## [Au(SO4)(OH)]²⁻(aq), linear, singlet, ligand bound by 1 sulfuryl O; ligand, in any protonation state: sulfate
B3LYP-D4/C-PCM with no outer waters results
O–H distance for the bond involving the most positive hydrogen atom: 0.969 Å
zero-point energy: 75.4 kJ mol⁻¹
coordination number of gold: 2

## aqueous [Mg(C2H7O7P2)(H2O)4]⁺, octahedral, singlet, ligand bound by 2 phosphoryl O, protonated at alcohol O and phosphoryl O ×3; ligand, in any protonation state: 1-hydroxyethane-1,1-diphosphonate
B3LYP-D4/C-PCM with no outer waters results
O–H distance for the bond involving the most positive hydrogen atom: 0.975 Å
zero-point energy: 568.7 kJ mol⁻¹
coordination number of magnesium: 6

## [Ce(H2PO2)(H2O)7]2+ cation in aqueous media, dodecahedral, doublet, ligand bound by 1 O; ligand, in any protonation state: hypophosphite
B3LYP-D4/C-PCM with no outer waters results
O–H distance for the bond involving the most positive hydrogen atom: 0.971 Å
zero-point energy: 511.5 kJ mol⁻¹
coordination number of cerium: 8

## aqueous-phase [Sr(C4H4O6)(H2O)6], dodecahedral, singlet, ligand bound by 2 carboxyl O, protonated at alcohol O ×2; ligand, in any protonation state: L-tartrate
B3LYP-D4/C-PCM with no outer waters results
O–H distance for the bond involving the most positive hydrogen atom: 0.970 Å
zero-point energy: 611.1 kJ mol⁻¹
coordination number of strontium: 8

## aqueous [Zn(C6H12NO4)(H2O)2]⁺ ion, distorted octahedral, singlet, ligand bound by 2 alcohol OH, 1 amine N and 1 carboxyl O, protonated at coordinated alcohol O ×2; ligand, in any protonation state: bicinate
B3LYP-D4/C-PCM with no outer waters results
O–H distance for the bond involving the most positive hydrogen atom: 0.971 Å
zero-point energy: 636.1 kJ mol⁻¹
coordination number of zinc: 6

## [Hf(C2H5O2)(OH)(H2O)6]2+ cation in aqueous media, dodecahedral, singlet, ligand bound by 1 alcohol O, protonated at alcohol O; ligand, in any protonation state: ethylene glycol
B3LYP-D4/C-PCM with no outer waters results
O–H distance for the bond involving the most positive hydrogen atom: 0.972 Å
zero-point energy: 625.4 kJ mol⁻¹
coordination number of hafnium: 8

## aqueous [Ca(C5H7O2)(OH)(H2O)3], distorted octahedral, singlet, ligand bound by 2 carbonyl O; ligand, in any protonation state: acetylacetonate
B3LYP-D4/C-PCM with no outer waters results
O–H distance for the bond involving the most positive hydrogen atom: 0.970 Å
zero-point energy: 500.6 kJ mol⁻¹
coordination number of calcium: 6

## aqueous-phase [Bi(C2H6NO)(C2H8NO)(H2O)4]3+, distorted pentagonal bipyramidal, singlet, ligand bound by 1 alcohol O, 1 alcohol OH and 1 amine N, protonated at amine N and coordinated alcohol O; ligand, in any protonation state: ethanolamine
B3LYP-D4/C-PCM with no outer waters results
O–H distance for the bond involving the most positive hydrogen atom: 0.972 Å
zero-point energy: 787.8 kJ mol⁻¹
coordination number of bismuth: 7

## aqueous-phase [NbOBr(OH)2(H2O)2], singlet state, distorted octahedral geometry
B3LYP-D4/C-PCM with no outer waters results
O–H distance for the bond involving the most positive hydrogen atom: 0.972 Å
zero-point energy: 204.9 kJ mol⁻¹
coordination number of niobium: 6

## aqueous-phase [Ru(C2H3O2)2(H2O)4], octahedral, singlet, ligand bound by 2 carboxyl O; ligand, in any protonation state: acetate
B3LYP-D4/C-PCM with no outer waters results
O–H distance for the bond involving the most positive hydrogen atom: 0.972 Å
zero-point energy: 531.5 kJ mol⁻¹
coordination number of ruthenium: 6